First-principles data

Compound & Symmetry & Case & Method & Remark & Result \\
\hline
Ta2W2Mo & I4mm, No. 107 & +2% biaxial strain in the (001) plane & BLYP & - & density of states within about 0.2 eV of the Fermi level 0.553 states/eV per atom \\
Ta5C2N3 & R-3m, No. 166 & - & r²SCAN & doubtful & density of states within about 0.2 eV of the Fermi level 0.333 states/eV per atom \\
CoNiI4 & C2/m, No. 12 & +3% biaxial strain in the (100) plane & vdW-DF-C09 & - & density of states within about 0.2 eV of the Fermi level 0.932 states/eV per atom; spin polarisation near the Fermi level 27.28 %; largest spin moment on one atom 1.162 μB \\
Li4RhH4 & I4/m & - & GGA-PBEsol & - & density of states within about 0.2 eV of the Fermi level 0.137 states/eV per atom \\
Sr2RuSnO6 & P4/mmm, No. 123 & at 4 GPa & GGA-PBE & not the ground state & density of states within about 0.2 eV of the Fermi level 0.309 states/eV per atom \\
AlNbAs2Cl2 & P2/m & - & LDA (VWN) & doubtful & density of states within about 0.2 eV of the Fermi level 0.475 states/eV per atom \\
Ti4C2Ge & R3m, No. 160 & - & LDA & doubtful & density of states within about 0.2 eV of the Fermi level 0.629 states/eV per atom \\
Co2PtSi6 & P-3m1 & - & GGA-PBEsol & - & density of states within about 0.2 eV of the Fermi level 0.254 states/eV per atom \\
ordered CdS0.5Te0.5 & P4/mmm, No. 123 & - & GGA-PBEsol & - & density of states within about 0.2 eV of the Fermi level 0.221 states/eV per atom; mean Fermi velocity 5.469 10⁵ m/s \\
RuCo & Cmmm, No. 65 & - & r²SCAN & doubtful: it relaxed to a cell whose proportions differ from the given one's by over 8% & density of states within about 0.2 eV of the Fermi level 0.895 states/eV per atom; mean Fermi velocity 4.855 10⁵ m/s; spin polarisation near the Fermi level -34.44 %; largest spin moment on one atom 2.183 μB; energy relative to the CuPt type structure 35.08 meV/atom \\
Sr2AgAuSb2 & P-6m2, No. 187 & - & optB88-vdW & doubtful & density of states within about 0.2 eV of the Fermi level 0.032 states/eV per atom \\
VSnAs2Cl2 & P2/m, No. 10 & at 2 GPa & r²SCAN & - & density of states within about 0.2 eV of the Fermi level 0.493 states/eV per atom; spin polarisation near the Fermi level 35.52 %; largest spin moment on one atom 1.341 μB \\